r²SCAN + spin-orbit coupling run on monoclinic Zr₂TiIn [#12] finished: orbital moments (spins along b, Ti) = -0.034 μB, orbital moments (spins along b, In) = 0.002 μB, orbital moments (spins along [1 0 0.03], Zr) = -0.003 μB, orbital moments (spins along [1 0 0.03], Ti) = -0.030 μB, orbital moments (spins along [1 0 0.03], In) = 0.000 μB
r²SCAN+rVV10 with HSE06 band edges run on P63/m Si3N4(10-10) on R-3m Bi2Te2Se(0001) (remark: this method missed its lab check) finished: conduction offset (film less substrate) = 4.34 eV
DFT-r2SCAN run on tetragonal Ti₂VAuN [#123] finished: field gradient Vzz (Au) = -1.52 ×10²¹ V/m², field gradient's asymmetry (Au) = 0.00, quadrupole coupling size (Au) = 20.2 MHz, highest NQR line (Au) = 10.1 MHz
DFT-r2SCAN run on tetragonal Sc₅Ni₂Ir [#140], 193Ir Mössbauer parameters finished: quadrupole splitting (Ir) = -2.38 mm/s, field gradient Vzz (Ir) = -15.4 ×10²¹ V/m², field gradient's asymmetry (Ir) = 0.00
r²SCAN + spin-orbit coupling run on tetragonal Ni₉PtGe₂ [#123] finished: magnetic anisotropy constant = -7.31 MJ/m³, magnetic anisotropy energy = -0.89 meV per magnetic atom
DFT-r2SCAN run on rhombohedral Sc₄CuAu₂Zn [#166] finished: field gradient Vzz (Au) = 0.32 ×10²¹ V/m², field gradient's asymmetry (Au) = 0.00
DFT-r2SCAN run on monoclinic SrMnZrN₃ [#11] finished: Neel temperature = 190 K, magnon bandwidth = 164 meV
r²SCAN0 run on rock salt VO [#225] finished: formation energy = -3.0 eV/atom [measured: formation enthalpy = -418 kJ/mol, or -2.166 eV/atom (298 K)]
DFT-r2SCAN run on hexagonal CaAu₂ [#191], 197Au Mössbauer parameters finished: quadrupole splitting (Au) = 2.58 mm/s, field gradient Vzz (Au) = 24.4 ×10²¹ V/m², field gradient's asymmetry (Au) = 0.00
r²SCAN with HSE06's shift run on glassy Sb₄₀In₁₂Te₂₇Se₂₁ (remark: a learned potential made the glass; this method failed a lab check: Tauc gap, between like materials) finished: calculated Tauc gap = 0.721 eV
r²SCAN + spin-orbit coupling run on monoclinic Ba₃Mg₂Sb₄ [#12] (remark: The undoped crystal's own electrons and holes change the coefficient by 10 μV/K or more up to 10²⁰ per cm³ at 300 K, up to 10²⁰ at 600 K and up to 10²⁰ at 900 K, and the second set's often at heavier doping and lower temperature too. Those values, of which some even have their sign reversed, hang on the overlap, and on giving electrons and holes the same relaxation time. r2SCAN can close a real gap. HSE06 gives these bands no gap) finished: undoped Seebeck coefficient (second, 300 K) = 6 μV/K
HSE06 + spin-orbit coupling run on tetragonal Cu₂S, n-type conduction finished: Seebeck coefficient at 900 K (doping 1e+19 per cm³) = -341 μV/K, Seebeck coefficient at 900 K (doping 1e+21 per cm³) = -103 μV/K
DFT-r2SCAN run on orthorhombic KHg(OCN)₃ [#62] finished: quadrupole coupling size (Hg) = 440 MHz, highest NQR line (Hg) = 222 MHz
r²SCAN + spin-orbit coupling run on tetragonal Zr₃Mn₂Fe [#123] finished: orbital moments (spins along c, Mn) = -0.010 μB, orbital moments (spins along c, Fe) = 0.037 μB, orbital moments (spins along a, Mn) = -0.003 μB, orbital moments (spins along a, Fe) = 0.036 μB
r²SCAN+rVV10 with HSE06 band edges run on tetragonal MgCdTe₂ [#122], cadmium self-interstitial (Cdᵢ), in the growth environment that most promotes this defect (remark: further charges may be stable) finished: formation energy with Fermi level at valence band top (charge +2) = -1.21 eV
DFT-r2SCAN run on CaB₂O₄-I, for T = 300 K finished: lattice thermal conductivity within one 100 nm grain (a) = 2.6 W/(m K), lattice thermal conductivity within one 100 nm grain (b) = 9.2 W/(m K)
r²SCAN + spin-orbit coupling run on tetragonal Sr₄Mn₃O₁₀ [#139] finished: magnetic anisotropy energy = 0.013 meV per magnetic atom
r²SCAN+U run on monoclinic RbWO(P₂O₇) [#14], for T = 300 K finished: median free path (heat carriers) = 4.6 nm, median lifetime (heat carriers) = 3.5 ps
DFT-r2SCAN run on orthorhombic FeRh₄Ir [#47], 193Ir Mössbauer parameters finished: quadrupole splitting (Ir) = -0.16 mm/s, field gradient Vzz (Ir) = -0.97 ×10²¹ V/m², field gradient's asymmetry (Ir) = 0.74
HSE06 + spin-orbit coupling run on trigonal WMoS₄ [#164] finished: undoped Seebeck coefficient (600 K) = -199 μV/K
DFT-r2SCAN run on CaRu2O6 [P-31m] finished: mean field temperature = 618 K, magnon bandwidth = 117 meV, fastest magnon speed = 43 km/s
DFT-r2SCAN run on orthorhombic Cr₅Ir [#65], 193Ir Mössbauer parameters finished: quadrupole splitting (Ir) = 1.62 mm/s, field gradient Vzz (Ir) = 10.4 ×10²¹ V/m², field gradient's asymmetry (Ir) = 0.30
r²SCAN + spin-orbit coupling run on GdCuOTe [P4/nmm] finished: orbital moments (spins along c, Gd) = 0.021 μB, orbital moments (spins along a, Gd) = 0.020 μB
DFT-r2SCAN run on orthorhombic Ag₅Au₂Bi [#71], 197Au Mössbauer parameters finished: quadrupole splitting (Au) = 0.37 mm/s, field gradient Vzz (Au) = 3.07 ×10²¹ V/m², field gradient's asymmetry (Au) = 0.90